First-principles data

* LaHf2F11 (space group Ibam, No. 72): r2SCAN + SOC spin splitting of the valence band 0.00 meV, coefficient α of the SOC-induced valence-band spin splitting 0.00 eV Å, SOC-induced conduction-band spin splitting 0.00 meV, CB spin-splitting coefficient α 0.00 eV Å